At the DFT (r2SCAN) level, ReTiPb2O6 [#87] shows a crystallographic density Dx of 9.91 g/cm^3, a ΔE vs. competing phases of 55 meV per atom and a cohesive energy (E_coh) of 5.45 eV/atom.
At the r²SCAN+U level, MoTl2NaF6 [#225] shows a crystallographic density Dx of 6.67 g/cm^3 and a ΔE vs. competing phases of -43 meV per atom. Measurements on MoTl2NaF6 (Fm-3m) find a density of 6.45 g/cm³ (elpasolite, powder).
At the DFT (r2SCAN) level, TaBiRb2O6 [#225] shows a crystallographic density Dx of 7.82 g/cm^3, a ΔE vs. competing phases of 50 meV per atom and a cohesive energy (E_coh) of 4.89 eV/atom.
According to r²SCAN+U, CrInFr4Cl8 [#65] has a crystallographic density Dx of 4.42 g/cm^3 and a ΔE vs. competing phases of 32 meV per atom.
At the r²SCAN+U level, MnCrO2(OH)2 [P1] shows a crystallographic density Dx of 4.47 g/cm^3.
According to r²SCAN+U, Ni5Mn7F24 [P312] has a crystallographic density Dx of 4.36 g/cm^3.
According to DFT (r2SCAN), Zn2Li10O7 [#2] has a crystallographic density Dx of 3.03 g/cm^3, a ΔE vs. competing phases of 35 meV per atom and a cohesive energy (E_coh) of 3.93 eV/atom.
At the DFT-PBE level, defect pyrochlore CrNiRbF6 [#74] shows a crystallographic density Dx of 3.75 g/cm^3, a ΔE vs. competing phases of -19 meV per atom and a cohesive energy (E_coh) of 4.27 eV/atom.